Computed values

* outward diffusion of H at the Rh(111) surface, the most weakly bound atom of an adsorbed layer of 10.6 H atoms/nm² (6 per cell), with the others left on the surface, from its most stable site 2.15 to 4.3 Å deep to that up to 2.15 Å deep: rev-vdW-DF2 (remark: not checked against measurements) overall classical barrier height (ZPE excluded) 0.43 eV, change in the energy barrier on including zero-point energy 0.09 eV, frequency prefactor evaluated at 300 °C 6e+12 s⁻¹
* CH2CHC adsorbed on Ir(111): rev-vdW-DF2 closest C(ads)–Ir(surf) contact 1.99 Å, maximum C-C bond length within the adsorbate 1.50 Å, intra-adsorbate C–H bond length 1.10 Å
* aqueous-phase silicon–oxygen bond cleavage by F⁻ in hydrogen silsesquioxane modeled as the SiH$_3$–OSiH$_3$ cluster, plus 3 explicit H2O, etchant conc. 1 M, proceeding associatively: ωB97M-V/SMD//B3LYP-D4 (remark: this method missed its lab check; the change with temperature is unreliable; rough, as its top isn't a saddle) overall free-energy barrier ΔG‡ (80 °C, largest climb from the reactants or any earlier minimum) 78.6 kJ mol⁻¹, log10(k$_{Eyring}$/s⁻¹) per bond at 80 °C with 1 mol/L etchant 1.2
* Al vacancy on the Al/Li-terminated (110) surface of L1_2 Al$_3$Li, surface reconstructed within the as-cleaved cell, lowest-energy structure found: PBEsol (remark: not checked against measurements; this form of the face wouldn't be stable in equilibrium) effective formation energy E$_f$,eff at T = 300 °C, referenced to the stoichiometric bulk 0.09 eV
* In-Ga-Zn oxide (amorphous, 1:3:2 metal atomic ratio), Ga atom (bonded to 4 O; 2.37 Å from the defect) at an O vacancy holding one H (charge -1; as H on metal; the missing O was bonded to 1 In, 1 Ga and 2 Zn; nearest metals Zn at 1.4 Å, Ga at 1.6 Å, Zn at 2.3 Å, In at 2.4 Å and Ga at 3.4 Å): r2SCAN (remark: such values missed their lab check; a learned potential made the glass; it may ionize in a larger cell; metals trap two of the electrons, and in HSE06 such forms are almost never as stable as charge +1) gallium-71 quadrupolar coupling C_Q -25.2 MHz, η (EFG) 0.48
* 4H-SiC, (F$_{i}$–B$_{C}$) defect complex, ground-state structure at each charge state q: HSE06 (remark: a charge isn't stable at this strain; not checked against measurements) (+2/+1) charge transition level above the VBM at +2% biaxial strain in the (001) plane 0.794 eV
* Si, point defect W$_{i}$, charge +1, spin 1/2, about C3v symmetry, nucleus: Si with 4 Si at 2.34 to 2.35 Å, 4.84 Å from the atom with the most spin: r²SCAN on HSE06 geometries (remark: sensitive to the k-mesh) net unpaired spin inside the atomic Voronoi polyhedron 0.050 electrons
* Ne–Zr pair (neutral atoms, isolated), lowest potential curve found, separated-atom asymptote set to zero: scalar-relativistic Hartree-Fock (remark: not checked against measurements) two-body interaction energy at 0.2 Å separation 7656.4 eV, two-body interaction energy at 0.25 Å separation 4794.5 eV, two-body interaction energy at 0.3 Å separation 3132.9 eV, two-body interaction energy at 0.35 Å separation 2134.6 eV, two-body interaction energy at 0.4 Å separation 1514.1 eV, two-body interaction energy at 0.45 Å separation 1111.6 eV
* monoclinic (P21/c) HfO2 with Sc on 6.25% of the cation sites and compensating vacancies on 1.56% of the O sites, stress-free, one quasi-random Hf30Sc2O63 cell: r2SCAN (remark: not checked against measurements) mean optical dielectric constant 4.51
* monoclinic ZrO$_2$ (P2$_1$/c, No. 14), point defect Cl$_{O}$, charge 0, spin 1/2, on the O site with 3 Zr at a mean 2.09 Å, about C1 symmetry, nucleus: Zr with 7 O at 2.03 to 2.32 Å, 4.02 Å from the atom with the most spin: HSE06 (remark: hardly checked against measurements for such a metal; much of the isotropic part may be the PAW potential's error; the isotropic part is numerically unsure by about 3 MHz; the orbital term is left out, and may be large; the isotropic part lacks core polarization) ⁹¹Zr hyperfine interaction tensor eigenvalue closest to zero 2.92 MHz, zirconium-91 principal hyperfine coupling (intermediate in magnitude) 3.26 MHz, zirconium-91 principal hyperfine coupling (largest in magnitude) 5.48 MHz
* SrTiO$_3$ in its perovskite form, (110) film at +1% biaxial strain, space group Cc, pseudocubic axes a ≤ b: LDA (remark: the same calculation in PBEsol on the r2SCAN+rVV10 structure missed its lab check) optical dielectric constant ε$_{opt}$ (E ∥ a) 6.28, electronic dielectric constant ε$_∞$ along b 6.28, optical dielectric constant along the c axis 6.19
* the reaction NH3* + I* → NH2* + HI* on Al-terminated Al3Ta(110): RPBE//rev-vdW-DF2 (remark: a lower minimum lies just before the saddle) reaction barrier referenced to the separately adsorbed reactants 1.51 eV
* Ge (Fd-3m, No. 227), pure shear stress on the (110) plane in the [001] direction: r2SCAN strain normal to the shear plane at 21% shear strain 1.0 %, strain normal to the shear plane at 24.5% shear strain 1.7 %, strain normal to the shear plane at 28% shear strain 3.4 %, strain normal to the shear plane at 31.5% shear strain 5.4 %
* gaseous InCl2(OtBu), name: (tert-butoxo)dichloroindium: r²SCAN-D4//ωB97X-D3(BJ) (remark: not checked against measurements; the ion is at best metastable) adiabatic ionization energy 8.94 eV
* W(100) substrate with a pseudomorphic Ta coating: r²SCAN+rVV10 in-plane biaxial strain relative to the film's own bulk bcc (100) (positive = tensile) -4.0 %
* hexagonal ReB2 (P63/mmc): LAK (remark: not checked against measurements) resistivity–mean free path product for transport along a, constant-λ approximation 17.8 ×10⁻¹⁶ Ω m², c-axis ρ₀λ figure of merit in the constant-mean-free-path approximation 6.28 ×10⁻¹⁶ Ω m², direction-averaged ρ₀λ product (constant mean free path approximation) 11.0 ×10⁻¹⁶ Ω m²